First-principles data

Compound  Space group  Functional  Result
SmDyNCl3  C2/m  r²SCAN+rVV10  ΔE_f -2.53 eV/atom
Ba3Mg2Sb4  C2/m  r²SCAN+rVV10  modulus of elasticity in shear 21.8 GPa; elastic modulus (E) 54.5 GPa; Poisson coefficient 0.25; calculated density 4.98 g/cm^3; bulk modulus −V(∂P/∂V) 36.0 GPa; elastic anisotropy index Aᵁ 0.38
Sc4PdAgGa2  R-3m  DFT-r2SCAN  V_zz at the Pd nucleus 1.27 ×10²¹ V/m²; asymmetry parameter η of the Pd EFG tensor 0.00; Pd quadrupolar coupling constant C_Q (absolute value) 20.3 MHz; highest pure quadrupole resonance frequency of palladium 6.10 MHz; V_zz at the Ag nucleus -0.89 ×10²¹ V/m²; asymmetry parameter η of the Ag EFG tensor 0.00
BaAlSi5O2N7  P1  DFT-r2SCAN  bulk modulus B_0 164 GPa
La4Pt3Sn  Pmm2  DFT-r2SCAN  La 5d PDOS at E_F (states/eV/La atom) 0.72; La 4f PDOS at E_F (states/eV/La atom) 0.081; Pt 5d PDOS at E_F (states/eV/Pt atom) 0.098; Sn 5s PDOS at E_F (states/eV/Sn atom) 0.015; Sn 5p PDOS at E_F (states/eV/Sn atom) 0.36
Na2TiSb2S6  C2/m  DFT-r2SCAN  conduction-band effective mass 3.60 m_e
Y6VBi2  P-62m  r²SCAN+rVV10  magnetization 0.007 T; spin polarisation P(E_F) -57 %
Cs7Co4F15  P21/c  r²SCAN+U  d_NN(Co–F) 1.98 Å; d_NN(Cs–F) 2.92 Å
Ca2Ir3Si5  C2/c  DFT-r2SCAN  ⟨ε_2^inter⟩ (800–2500 nm) 30
La2ScRhPd2Sn3  Amm2  DFT-r2SCAN  modulus of elasticity in shear 36.9 GPa; elastic modulus (E) 98.2 GPa; Poisson coefficient 0.33; calculated density 8.19 g/cm^3; bulk modulus −V(∂P/∂V) 96.4 GPa; elastic anisotropy index Aᵁ 0.57
Ca3Ag7Zn4  C2/m  DFT-r2SCAN  interband ε_2 at 0.5 eV 106; interband ε_2 at 0.75 eV 64; interband ε_2 at 1 eV 39; interband ε_2 at 1.25 eV 28; interband ε_2 at 1.5 eV 20; interband ε_2 at 2 eV 9.7
PdSnTe3  C2/m  r²SCAN+rVV10  modulus of elasticity in shear 12.4 GPa; elastic modulus (E) 32.0 GPa; Poisson coefficient 0.29; calculated density 6.20 g/cm^3; bulk modulus −V(∂P/∂V) 22.1 GPa; elastic anisotropy index Aᵁ 2.1